Computed values

Compound; Case; Theory; Remark; ²⁷Al CQ [MHz]; EFG asymmetry parameter η
2H-AlN; defect pair of a Sc substitutional on Al and a B substitutional on Al, charge -1, spin 1/2, about C1 symmetry, nucleus: Al with 4 N at 1.88 to 1.90 Å, 5.31 Å from the atom with the most spin; HSE; the sign means little, as η is near 1; 2.12; 0.95